At the r2SCAN level, GaCaTlO4 (space group #63) shows a mean atoms-in-molecules (AIM) charge on Tl of 1.49 e, a mean atoms-in-molecules (AIM) charge on Ca of 1.61 e, a mean atoms-in-molecules (AIM) charge on Ga of 1.89 e and a mean atoms-in-molecules (AIM) charge on O of -1.25 e. At the r2SCAN level, Y4Co3In16 (space group P4/mmm) shows a mean atoms-in-molecules (AIM) charge on Y of 1.50 e, a mean atoms-in-molecules (AIM) charge on Co of -0.48 e and a mean atoms-in-molecules (AIM) charge on In of -0.28 e. At the r2SCAN level, AgNiLaGe2 (space group #119) shows a mean atoms-in-molecules (AIM) charge on La of 1.56 e, a mean atoms-in-molecules (AIM) charge on Ni of -0.24 e, a mean atoms-in-molecules (AIM) charge on Ag of -0.36 e and a mean atoms-in-molecules (AIM) charge on Ge of -0.47 e. According to r2SCAN+rVV10, Li2CaCeBr8 (space group P-1) has a mean atoms-in-molecules (AIM) charge on Li of 0.90 e, a mean atoms-in-molecules (AIM) charge on Ca of 1.57 e, a mean atoms-in-molecules (AIM) charge on Ce of 2.06 e and a mean atoms-in-molecules (AIM) charge on Br of -0.68 e. At the r2SCAN level, Al2Ni5Ti (space group #139) shows a mean atoms-in-molecules (AIM) charge on Ti of 1.46 e, a mean atoms-in-molecules (AIM) charge on Ni of -1.04 e and a mean atoms-in-molecules (AIM) charge on Al of 1.87 e. At the r2SCAN level, Ga2CuNi4La (space group #166) shows a mean atoms-in-molecules (AIM) charge on La of 1.35 e, a mean atoms-in-molecules (AIM) charge on Ni of -0.42 e, a mean atoms-in-molecules (AIM) charge on Cu of 0.01 e and a mean atoms-in-molecules (AIM) charge on Ga of 0.16 e. At the r2SCAN level, TiMn2Sb (space group #225) shows a mean atoms-in-molecules (AIM) charge on Mn of 0.02 e, a mean atoms-in-molecules (AIM) charge on Ti of 0.95 e and a mean atoms-in-molecules (AIM) charge on Sb of -1.00 e. According to r2SCAN, MgSr2SbO6 (space group #225) has a mean atoms-in-molecules (AIM) charge on Sr of 1.64 e, a mean atoms-in-molecules (AIM) charge on Mg of 1.77 e, a mean atoms-in-molecules (AIM) charge on Sb of 3.09 e and a mean atoms-in-molecules (AIM) charge on O of -1.36 e.